Computed values

[WC] TiGe, slab model of the (001) surface, about 9 Å thick, with Si for the outermost Ti: electronic DOS in a window of about ±0.2 eV centered on the Fermi energy = 0.536 states/eV per atom